Calculated properties

Compound & Symmetry & System & Functional & Result & expt. \\
\hline
CrTiN$_2$ & P3m1, #156 & -1.5% axial strain in the [0001] direction & vdW-DF-cx & DOS within ~0.2 eV of E$_F$ 0.683 states/eV per atom; average electron speed at the Fermi level 3.353 10⁵ m/s; spin polarization near the Fermi level -20.64 %; largest on-site spin moment 2.011 Bohr magnetons & - \\
GaSb & F$\bar{4}$3m, #216 & with the lattice vectors of InSb & r2SCAN meta-GGA & polycrystalline longitudinal elastic wave velocity v$_l$ 3.243 km s⁻¹; transverse wave speed c$_T$ in a polycrystalline solid 2.271 km s⁻¹; θ$_D$ from elastic constants 223.9 K & unstrained GaSb (zincblende, F-43m): Debye temperature = 266 K (300 K) \\
Mg2SnGeO6 & R3 & - & rigid-ion Morse (force field) & softest optical mode frequency at q = 0 (negative if unstable) 179.6 cm⁻¹ & - \\
Zn$_2$Hg$_3$MgS$_6$ & P3m1, #156 & - & DFT (PBE) & cell volume per atom 24.0 A^3/atom & - \\